4H-SiC (P63mc), B on C's site next to interstitial F, 4H polytype, charge +4, Cs symmetry, atom: the defect's B, with 3 C and 3 Si as neighbours
functional: r²SCAN
largest eigenvalue of the on-site force-constant matrix (all other atoms held fixed): 13.8 eV/Å²
on-site IFC (intermediate axis, other atoms fixed): 11.7 eV/Å²
on-site IFC (softest axis, other atoms fixed): 8.72 eV/Å²